GGA-PBE run on Al3InZn in P-1 (remark: doubtful: it includes the strain energy of another functional's geometry) finished: alloy formation enthalpy from the C2/m parent compounds Zn2Al3 and In2Al3 = 44.19 meV atom⁻¹